{"compound": "bare molybdenum(110)", "system": "full inhibitor layer of methanesulfonic acid (bound by MeSO3H → CH3SO3* + ½ H2), 1.54 nm² surface unit cell, packing density 5.9 molecules/nm²", "method": "RPBE//r²SCAN+rVV10", "remark": "r2SCAN+rVV10 missed its lab check on layers' densities and losses", "mean reaction energy per molecule [eV]": -0.84, "reaction energy of putting back the most weakly held molecule [eV]": 0.24}
{"compound": "Ge–O bond cleavage in GeCl(OH)₂-OGeH₃ (a cluster model of GeO₂) by HF in aqueous solution", "system": "microsolvated by 3 extra waters, 1 mol/L etchant, associative route", "method": "r²SCAN-D4/SMD//B3LYP-D4", "remark": "this method missed its lab check", "Gibbs energy of the reactant complex relative to the separated reactants (25 °C) [kJ/mol]": 12.4, "Gibbs energy of the first transition state relative to the separated reactants (Ge-F forms and 2 H transfers, 25 °C) [kJ/mol]": 24.3, "Gibbs energy of the first intermediate relative to the separated reactants (adduct, 25 °C) [kJ/mol]": 3.2, "Gibbs energy of the second transition state relative to the separated reactants (H transfer, 25 °C) [kJ/mol]": 5.3, "Gibbs energy of the second intermediate relative to the separated reactants (adduct, 25 °C) [kJ/mol]": 8.4, "Gibbs energy of the third transition state relative to the separated reactants (Ge-O breaks, 25 °C) [kJ/mol]": 30.5}
{"compound": "splitting of SiH₃OC(CH₃)(CHC(CH₃)(O))* on Ru(10-15) into co-product adsorbates acetylacetonate (acac*) and SiH₃*", "system": "acac: acetylacetonate", "method": "harmonic transition-state theory on rev-vdW-DF2", "remark": "this method missed its lab check on barriers; it probably has a faster way to split; only an estimate, as no saddle converged; a reactant or product has no intact minimum", "log10 of the backward rate constant in s⁻¹ (300 °C, per site at unit coverages)": -10.4}
{"compound": "clean (111) surface of aluminum", "system": "N atom (in C6H18HfN3; bonded to 2 C and Hf; one of 2 alike) of the adsorbed product of the step Hf(NMe2)4 → Hf(NMe2)3* + NMe2*, 0.91 nm⁻² coverage", "method": "PBEsol ΔSCF on r²SCAN+rVV10 geometries", "remark": "not checked against measurements; the product may have lower forms; the hole is probably overscreened in this small cell", "core-level N 1s binding-energy shift (relative to N bonded to 2 C and Hf in gaseous Hf(NMe2)4, after adding the adsorbate-free surface's work function) [eV]": -0.61}
{"compound": "the reaction Sc(acac)* → Sc(CH3C(O)CHC(CH2)O)* + H* on Al/Sc-terminated Al3Sc(111)", "system": "acac: acetylacetonate", "method": "RPBE//rev-vdW-DF2", "remark": "this method puts whole depositions too far uphill", "reaction energy (each species adsorbed separately) [eV]": 0.51}
{"compound": "aqueous-phase ligand substitution step [Sn(OH)₆]²⁻ + HF ⇄ [SnF(OH)₅]²⁻ + H₂O", "method": "ωB97M-V/C-PCM//B3LYP-D4 with no outer waters", "remark": "not checked against measurements, and ωB97M-V/SMD's mean absolute error on binding constants is 8.1 log units", "log10 of the equilibrium constant at 25 °C": 12.2}
{"compound": "gaseous Ru(acac)(CO)2⁺", "system": "singlet, cation of: (acetylacetonato)dicarbonylruthenium", "method": "ωB97X-D3(BJ)", "shortest Ru-O distance (center to ligand) [Å]": 1.945, "longest Ru-O distance (center to ligand) [Å]": 1.962, "shortest Ru-C distance (center to ligand) [Å]": 1.841, "longest Ru-C distance (center to ligand) [Å]": 1.958, "C-Ru-C angle [degrees]": 90, "smallest C-Ru-O angle [degrees]": 89}
{"compound": "tetragonal tungsten disilicide", "space_group": "No. 139", "system": "freestanding 0.68-nm-thick (110)-oriented thin film, 3-atomic-layer slab, ordered Cl adsorption on the top side at a coverage of 5.6 × 10¹⁴ atoms/cm²", "method": "DFT-r2SCAN", "remark": "magnetic here, unlike the bulk, perhaps spuriously", "density of states at the Fermi level (per atom of the conductor) [states/(eV atom)]": 0.483}
{"compound": "silanol-terminated SiO₂ (α-cristobalite, (101) face) with 4.9 single ≡Si–OH sites per nm²", "system": "Cl atom (bonded to Sn; 1.4 Å above the adsorbate-free surface's top heavy atom; one of 3 alike) of intact adsorbed SnCl4, 0.61 nm⁻² coverage", "method": "r²SCAN ΔSCF on r²SCAN+rVV10 geometries", "remark": "its lab check passed, but had no case like this", "core-level Cl 2p3/2 binding energy (from the vacuum level of the adsorbate-free surface, calibrated to one measured line) [eV]": 205.22}
{"compound": "monoclinic HfO₂(-111) hydroxylated to 2.3 bridged and 2.3 terminal OH groups/nm²", "system": "surface Hf atom (bonded to 7 O, and to Cl of the adsorbate; 1.8 Å below the adsorbate-free surface's top heavy atom) beside intact adsorbed ZrCl4, 0.76 nm⁻² coverage", "method": "PBEsol ΔSCF on r²SCAN+rVV10 geometries", "remark": "its lab check passed, but had no case like this; its calibration, in a metal, may not carry over; at best metastable, as a reacted form is lower; a bond of the surface opens; less sure for a transition metal in a compound", "core-level Hf 4f7/2 binding energy (from the vacuum level of the adsorbate-free surface, calibrated to one measured line) [eV]": 21.08}
{"compound": "low-density a-InGaZnO₄ (ρ = 5.53 g/cm³)", "system": "O atom (neighbours Ga at 1.83 Å (which has 4 O), Ga at 1.88 Å (4 O), Zn at 2.07 Å (5 O); 3.77 Å from the defect) at an O vacancy (charge 0; the missing O was bonded to 1 In, 2 Ga and 1 Zn; nearest metals Zn at 1.5 Å, Ga at 1.7 Å, Ga at 2.3 Å, In at 2.4 Å and Ga at 3.7 Å), 1 eV broadening applied, energy calibrant: measured ZnO peak", "method": "r²SCAN with half a core hole", "remark": "not checked against measurements; a learned potential made the glass", "peak cross-section of the O K-edge absorption (1st of 2 peaks) [Mb]": 1.49, "peak cross-section of the O K-edge absorption (2nd of 2 peaks) [Mb]": 0.95}
{"compound": "Al vacancy on Al/Y-terminated D019 Al3Y(10-10)", "system": "lowest-energy termination, no surface reconstruction", "method": "PBEsol + transition-state theory with r²SCAN vibrations", "remark": "the same calculation in r2SCAN missed its lab check on pure metals' adatoms; a lower path may exist; an unusually large prefactor, for which the harmonic approximation is untested", "log10 of the defect's own diffusion coefficient in cm²/s at 300 °C (across [001])": -21.6, "log10 of the surface mass-transport diffusivity δD in cm³/s at 100 °C (across [001], stoichiometric crystal)": -55.8, "log10 of the surface mass-transport diffusivity δD in cm³/s at 300 °C (across [001], stoichiometric crystal)": -38.6, "log10 of the surface mass-transport diffusivity δD in cm³/s at 400 °C (across [001], stoichiometric crystal)": -33.8}
{"compound": "wurtzite AlN doped with 25% Sc on the cation sites, with the dopants aligned in continuous columns along the c axis", "system": "unstrained single-domain Al₃₆Sc₁₂N₄₈ supercell", "method": "r²SCAN+rVV10", "piezoelectric constant e33 [C/m²]": 2.21, "piezoelectric constant e31 [C/m²]": -0.72, "piezoelectric constant e15 [C/m²]": -0.28, "piezoelectric constant e31,f of a clamped film [C/m²]": -1.79}
{"compound": "gas-phase dissociative ionization e⁻ + Ga(C5Me5)Me → GaMe⁺ + C5Me5 + 2 e⁻", "method": "B2GP-PLYP-D3(BJ)//ωB97X-D3(BJ)", "remark": "not checked against measurements", "thermochemical threshold energy at 0 K [eV]": 8.99}
{"compound": "amorphous Si₃N₄ with surface densities of 4.3 NH₂ and 4.3 NH per nm²", "system": "RuO4 adsorbed on a full inhibitor layer of methanesulfonic acid (bound by MeSO3H + NH2* → CH3SO3* + NH3; 3.4 per nm²), lateral cell area 1.16 nm², under 10 Pa of gas", "method": "transition-state theory on HSE06-D3(BJ)//r²SCAN+rVV10", "remark": "not checked against measurements; one patch of a glass that a learned potential made; the slab has a lower form; with estimated vibrations", "log10 of the equilibrium fractional coverage by the intact molecule, ignoring reactions (250 °C)": -6.4}
{"compound": "a-GaZnO (Ga:Zn = 5:1)", "system": "Ga atom (bonded to 5 O at 1.87 to 1.94 Å), melt-quench model no. 1, without defects", "method": "LAK on r²SCAN geometries", "remark": "such values missed their lab check; a learned potential made the glass", "quadrupole coupling C_Q of ⁷¹Ga [MHz]": 12.0}
{"compound": "perovskite SrTiO3 with 1 Hf for Ti in 4 formula units", "system": "stress-free, space group P1, pseudocubic axes a ≤ b ≤ c", "method": "r²SCAN+rVV10", "remark": "not checked against measurements; its symmetry isn't settled", "lattice constant a [Å]": 3.924, "lattice constant b [Å]": 3.924, "lattice constant c [Å]": 3.989, "volume per formula unit [Å³]": 61.43, "mean bond angle at the anions that join octahedra [degrees]": 169.3}
{"compound": "H/Ge(110) surface, H-covered everywhere but the reaction site", "system": "reaction SiH2Cl2(g) → SiH2Cl* + Cl* (dissociative adsorption) at two bonded surface atoms (bare Ge and bare Ge), periodic surface cell, 1.36 nm²", "method": "RPBE//r²SCAN+rVV10", "remark": "not checked against measurements", "adsorption energy before reaction (negative if bound) [eV]": 0.23, "reaction energy (from the separated reactants to the product) [eV]": -0.51}
{"compound": "gas-phase electron-impact dissociative ionization RhS + e⁻ → Rh⁺ + S + 2e⁻", "method": "ωB97M-V//ωB97X-D3(BJ)", "remark": "not checked against measurements; an atom's spin-orbit lowering may be too small", "thermochemical threshold energy at 0 K [eV]": 10.67}
{"compound": "reaction ZrOCl(g) + e⁻ → ZrO⁻(g) + Cl(g)", "method": "CCSD(T)//ωB97X-D3(BJ)", "remark": "not checked against measurements; some of this molecule's thresholds have a large triples correction", "thermochemical threshold energy at 0 K [eV]": 3.53}
{"compound": "electron-induced dipolar dissociation of gaseous CHF₂CHF₂ into H⁻ and CHF₂CF₂⁺", "system": "parent molecule: 1,1,2,2-tetrafluoroethane", "method": "PBE0-D3(BJ)//ωB97X-D3(BJ)", "remark": "not checked against measurements", "thermochemical threshold energy at 0 K [eV]": 12.55}
{"compound": "an adlayer of NH2 on Si/Ti-terminated C54-TiSi2(131) (axes a < b < c)", "system": "1.11 nm² cell", "method": "rev-vdW-DF2", "remark": "at best metastable in rev-vdW-DF2; lies above a mixture of thinner and denser layers in rev-vdW-DF2", "work function (13.6 per nm²) [eV]": 2.83, "mean Bader charge per adsorbate (13.6 per nm²) [e]": -0.71}
{"compound": "amorphous In-Ga-Zn oxide (In:Ga:Zn = 5:1:6)", "system": "Zn atom (bonded to 4 O; 3.18 Å from the defect) at interstitial H (charge -1; as H on metal; nearest metals Zn at 1.7 Å, Zn at 1.8 Å, Zn at 2.7 Å, Zn at 3.1 Å and Zn at 3.2 Å)", "method": "DFT-r2SCAN", "remark": "such values missed their lab check; a learned potential made the glass; usually not the lowest form at this charge", "quadrupole coupling C_Q of ⁶⁷Zn [MHz]": -21.2, "field-gradient asymmetry η": 0.70}
{"compound": "gas-phase dissociative ionization e⁻ + GaH3(NCMe) → GaH3 + MeCN⁺ + 2 e⁻", "system": "NCMe: acetonitrile", "method": "PBE0-D3(BJ)//ωB97X-D3(BJ)", "remark": "not checked against measurements", "thermochemical threshold energy at 0 K [eV]": 12.39}
{"compound": "gaseous PtBr2⁻", "system": "doublet, anion of: platinum dibromide", "method": "ωB97X-D3(BJ)", "Hirshfeld charge on the Pt atom [e]": -0.12, "Hirshfeld charge on each Br atom [e]": -0.44, "Hirshfeld spin population on the Pt atom": 0.81, "Hirshfeld spin population on each Br atom": 0.09}
{"compound": "thermal ALD of CoSi2 on Si-terminated CoSi2(111) from Co(EtCp)2, then Si2Cl6, then H2", "system": "doses: 10 Pa for 2 s then 100 Pa for 10 s then 100 Pa for 10 s, with 5 s purges", "method": "a mean-field microkinetic model on optB88-vdW//rev-vdW-DF2 (worse than guessing on published processes)", "remark": "this model missed its lab check; growth from the precursor alone may be false; the model has no sink for the precursor's carbon, so any that stays limits growth; no growth of CoSi2, with solid SiC favoured; that may be false, as this functional puts deposition too far uphill; not yet steady", "net Co growth per cycle (200 °C) [atoms/nm²]": 0.00, "net Si growth per cycle (200 °C) [atoms/nm²]": 0.011}
{"compound": "β-Ga₂O₃(010), hydroxylated, terminal OH 5.8 nm⁻², bridging OH 5.8 nm⁻²", "system": "reaction (O)2GaMe* + H2O → (O)2Ga(OH)* + CH4 (co-reactant's ligand exchange; following O-H* + GaMe3 → O-GaMe2* + CH4 and then O-H* + O-GaMe2* → (O)2GaMe* + CH4; the grafted Ga is bonded to two O and two OH of the surface), periodic surface cell, 1.37 nm²", "method": "transition-state theory on HSE06-D3(BJ)//r²SCAN+rVV10", "remark": "r2SCAN+rVV10 missed its lab check on barriers; a higher saddle may lie on the way; a lower path may exist; the barrier may be largely the molecule's release from another site", "log10 of the rate of crossing the barrier in s⁻¹ (from the gas at 1 Torr, per free site, 200 °C)": -4.0, "log10 of the rate of crossing the barrier in s⁻¹ (from the gas at 1 Torr, per free site, 300 °C)": -3.1, "log10 of the rate of crossing the barrier in s⁻¹ (from the gas at 1 Torr, per free site, 400 °C)": -2.4, "log10 of the rate constant of crossing the barrier in s⁻¹ (from the adsorbed state, 100 °C)": -6.9, "log10 of the rate constant of crossing the barrier in s⁻¹ (from the adsorbed state, 200 °C)": -2.7, "log10 of the rate constant of crossing the barrier in s⁻¹ (from the adsorbed state, 300 °C)": -0.1}
{"compound": "CH* on Cu(111)", "system": "cell cross-section 0.9 nm^2", "method": "RPBE//rev-vdW-DF2", "mean formation energy per adsorbate (1.1 per nm², against CH4(g) and H2(g)) [eV]": 2.80, "mean formation energy per adsorbate (4.4 per nm², against CH4(g) and H2(g)) [eV]": 2.74}
{"compound": "p-OSG (SiCOH) with 2 CH3 per 3 Si (cell composition Si₂₇C₁₈O₄₅H₅₄)", "system": "reaction Si-CH3 + H2O → Si-OH + CH4 of one molecule with one Si-CH3 bond, one bond chosen as representative, 1.84 Å long, coordination 3 O + 1 C at the attacked Si and 3 H + 1 Si at the leaving C, angles to the bond at that C 111°, 111°, 112°", "method": "r²SCAN on r²SCAN+rVV10 geometries", "remark": "barely checked against measurements; the glass is a bond-switching model; probably about 0.2 eV too low, to judge by coupled cluster on molecules", "transition-state energy (relative to the free gas and the empty glass) [eV]": 1.96, "activation barrier (from the molecule's lowest state beside the bond) [eV]": 2.04}
{"compound": "silicon", "system": "tin at a substitutional site adjacent to a silicon interstitial, charge +1, spin 1/2, about Cs symmetry, nucleus: Sn with 5 Si at 2.52 to 2.68 Å, part of the defect, 2.68 Å from the atom with the most spin", "method": "r²SCAN on HSE06 geometries", "remark": "this charge is never the stable one; rough, as it's sensitive to the k-mesh; the isotropic part lacks core polarization", "isotropic ¹¹⁹Sn hyperfine coupling a [MHz]": -14.8, "axial ¹¹⁹Sn hyperfine coupling b (A∥ = a + 2b) [MHz]": -4.28}
{"compound": "electron-impact ion-pair formation from gas-phase WH₃ giving rearranged WH₂⁺ and H⁻", "method": "PBE0-D3(BJ)//ωB97X-D3(BJ)", "remark": "not checked against measurements", "thermochemical threshold energy at 0 K [eV]": 10.54}
{"compound": "amorphous organosilicate dielectric (SiCOH) containing one -CH3 group per silicon atom (simulated as Si₂₂C₂₂O₃₃H₆₆)", "system": "reaction Si-CH3 + HF → Si-F + CH4 of one molecule with one Si-CH3 bond, at one 1.85 Å Si–C linkage selected for a low-energy saddle point, target Si bonded to 2 O and 2 C, leaving C to 3 H and 1 Si, with Si–C–X angles of 111°, 111° and 113°", "method": "PBE0-D3(BJ) on r²SCAN+rVV10 geometries", "remark": "the glass is a bond-switching model", "calculated gap of the cell at Γ (before the molecule comes) [eV]": 7.66, "calculated gap of the cell at Γ (with the molecule beside it, before it reacts) [eV]": 7.62, "calculated gap of the cell at Γ (at the transition state) [eV]": 7.78, "calculated gap of the cell at Γ (in the product) [eV]": 7.68}